DFT results

r2SCAN on r2SCAN+rVV10 geometries run on amorphous SiBCN with 8% H (modelled as Si28B24N54C8H10), reaction Si-N + NH3 → Si-NH2 + H-N of one molecule with one Si-N bond, at one 1.71 Å bond picked for a low transition state, with the attacked Si bonded to 2 N and 1 C, and the leaving N to 3 Si at angles of 112° and 114° to the bond (remark: the same calculation in r2SCAN+rVV10 missed its lab check on reaction energies; the glass is a bond-switching model; this glass's gap and easiest reactions may be those of defects; the attacked bond doesn't fully break) finished: reaction energy ΔE referenced to the isolated molecule and the bare glass, negative if favorable = -0.71 eV
HSE06 on r2SCAN+rVV10 geometries run on V_O at the 180° (010) domain wall in orthorhombic Pca2_1 Hf0.5Zr0.5O2, with the tetragonal pattern kept and the polar layers in register, cations ordered in planes that alternate along c, charge +2, defect at (0.25, 0.25, 0.25) of the non-polar parent's cell, 4-fold O site, one defect per 53 Å² of wall, wall moving with oxygen staying in its cation tetrahedron (remark: not checked against measurements; the wall slides freely from some places; uncorrected for its images' field, which can attract the wall) finished: overall DW propagation barrier across the defect site (easier direction) = 0.832 eV, overall DW propagation barrier across the defect site (harder direction) = 0.884 eV
RPBE run on Mo vacancy on Si-terminated A15 Mo3Si(111), ideal cut, lowest-energy termination (remark: not checked against measurements; this ideal face wouldn't be stable in equilibrium) finished: E_form^eff (T = 300 °C, vs. bulk crystal at exact stoichiometry) = 0.22 eV
r2SCAN+rVV10 run on MoOCl4/monolayer MoS2, freestanding, coverage 0.72 per nm², intact (remark: the gap nearly closes, so it's sensitive to the cell and method) finished: deformation energy of the substrate = 0.00 eV, deformation energy of the adsorbate = 0.00 eV, interaction term of the adsorption energy, with adsorbate and surface in their deformed geometries = -0.54 eV, non-local dispersion part of the adsorption energy = -0.41 eV, change in vibrational zero-point energy (ZPE) due to adsorption = 0.01 eV, highest harmonic wavenumber of the adsorbate = 1055 cm⁻¹
r2SCAN+rVV10 run on isolated slab with 3 metal-atom layers built from bulk non-polar Pbcn ZrO2 in the (111) orientation, indexed on a 5.0 × 5.6 × 5.2 Å cell, bare (remark: not checked against measurements; the Pbcn crystal isn't quite a minimum; the film left that phase as it relaxed, and what it became depends on the search) finished: average Bader charge per cation in cation layer 1 from each surface, both sides averaged = 2.63 e, average Bader charge per cation in cation layer 2 from each surface, both sides averaged = 2.68 e
r2SCAN+rVV10 run on Fe grown pseudomorphically on Os(0001), 1 monolayer finished: work function = 4.68 eV, closest film–substrate contact to Os, first film layer = 2.55 Å, Bader atomic charge averaged over the first layer = 0.21 e, absolute value of the Hirshfeld-projected spin moment per atom, top layer = 3.05 μ_B, surface d-band center vs. EF, top layer = -1.41 eV
HSE06 run on extra Ti atom on the surface of free-standing puckered monolayer SnS (remark: the same atoms are lower as another defect; such sites, shapes and spins missed their lab check) finished: net spin magnetic moment (q = -1) = 1 μ_B, shortest Ti–S bond length, charge state -1 = 2.30 Å, Bader partial charge on the Ti atom, cell charge -1 = 1.34 e, net spin magnetic moment (q = -2) = 2 μ_B, shortest Ti–S bond length, charge state -2 = 2.32 Å, Bader partial charge on the Ti atom, cell charge -2 = 1.31 e
LDA run on titanium-doped Hf0.5Zr0.5O2 in the polar Pca2_1 phase, Ti on 6.25% of cation sites, (001) film at +1% biaxial strain, one quasi-random Hf15Zr15Ti2O64 cell, uniform polarization reversal with the polar and spacer layers swapping roles (remark: not checked against measurements) finished: polarization switching barrier = 38.7 meV per formula unit, energy of the switched state referenced to the as-built state, dopants staying on the same sites = -0.1 meV per formula unit, switched charge density along c divided by two (Ps) = 53.5 μC/cm2
scalar-relativistic LDA run on single gas-phase pair of neutral Ar and Sb atoms, lowest electronic state found, spin-unrestricted (remark: unlike r2SCAN's) finished: net number of unpaired spins at a separation of 0.5 Å = 1
HSE06 on r2SCAN geometries run on amorphous InZnO_x (In/Zn = 1/1), In atom (neighbours O at 2.05, 2.07, 2.09 and 2.10 Å; nearest metal Zn at 3.12 Å; 2.29 Å from the defect) at an O vacancy (charge +2; the missing O was bonded to 2 In and 2 Zn; nearest metals Zn at 2.1 Å, In at 2.3 Å, In at 2.5 Å, Zn at 3.0 Å and Zn at 3.1 Å) (remark: such values missed their lab check, which had only other elements; a learned potential made the glass) finished: ¹¹⁵In quadrupole coupling C_Q (eQV_zz/h) = 252 MHz, EFG asymmetry parameter η = 0.62
DD-RSH-CAM run on wurtzite GaN (space group P63mc), palladium at the gallium position (Pd_Ga) finished: d_min(Pd–N), q = +2 = 1.96 Å, displacement of Pd from the lattice site in charge state +2 = 0.06 Å, d_min(Pd–N), q = +1 = 1.94 Å, displacement of Pd from the lattice site in charge state +1 = 0.03 Å, d_min(Pd–N), q = 0 = 2.08 Å, displacement of Pd from the lattice site in charge state 0 = 0.01 Å
r2SCAN ΔSCF on r2SCAN+rVV10 geometries run on hydroxylated m-HfO2(-111) slab with 2.3 singly coordinated and 2.3 bridge-bonded OH groups per nm² of surface, surface Hf atom (bonded to 7 O; 1.8 Å below the adsorbate-free surface's top heavy atom) beside reacted EtCOOH (split into C3H5O2 (on Hf) and H (on O)), coverage 0.76 per nm² (remark: its lab check passed, but had no case like this; other products may be lower; less sure for a transition metal in a compound) finished: XPS chemical shift of Hf 4f7/2 from the substrate component = 0.17 eV, initial-state component of the Hf 4f7/2 binding energy shift with respect to the substrate line = 0.07 eV, final-state component of the Hf 4f7/2 CLS (referenced to the substrate line) = 0.10 eV
ωB97M-V//ωB97X-D3(BJ) run on dissociation of BCl2(NH2)⁺ into BCl2 and NH2⁺ in the gas phase (remark: not checked against measurements) finished: E_diss at 0 K = 6.39 eV
transition-state theory on ωB97M-V//r2SCAN+rVV10 run on amorphous Si3N4 with 4.3 NH2 and 4.3 NH per nm², reaction [C5H9O2]* + HfCl4 → Cl* + [C5H9O2]HfCl3 at a full inhibitor layer of pivalic acid (bound by tBuCOOH + NH2* → C5H9O2* + NH3; 3.4 per nm²), 1.16 nm² cell, gas at 10 Pa (remark: not checked against measurements; from a constrained structure, not a true saddle; its edge-sharing tetrahedra may be unusually reactive; one patch of a glass that a learned potential made; the final products' energy is unknown; the slab has a lower form; with estimated vibrations) finished: log10(net TOF / s⁻¹) at 150 °C, without competing reactions = -39.7, log10(net TOF / s⁻¹) at 250 °C, without competing reactions = -32.4, log10(net TOF / s⁻¹) at 350 °C, without competing reactions = -27.5
rev-vdW-DF2//r2SCAN+rVV10 run on non-crystalline SiO2 with 4.1 surface OH groups per square nanometer, reaction O-H* + MoCl5 → O-MoCl4* + HCl at a full inhibitor layer of dichlorodimethylsilane (bound by SiMe2Cl2 + H* → SiC2H6Cl* + HCl; 2.8 per nm²), 1.45 nm² cell (remark: not checked against measurements; one patch of a glass that a learned potential made; the slab has a lower form) finished: transition-state energy relative to the separated reactants = 0.89 eV, activation barrier relative to the adsorbed state = 1.35 eV, change in transition-state energy on inhibition, inhibited minus uninhibited, most favourable site on each surface = 1.20 eV, ΔE, separated reactants → adsorbed products = 0.52 eV, reaction energy from the separated reactants to the separated products = 0.28 eV
r2SCAN+rVV10 run on wurtzite Al0.75Sc0.25N with Ca on 2.08% of the cation sites and O on 2.08% of the anion sites, stress-free, one quasi-random Al35Sc12CaN47O cell finished: ECN of N = 3.8, mean bond length of nitrogen atoms = 1.932 Å, ECN of O = 3.2, mean bond length of oxygen atoms = 1.962 Å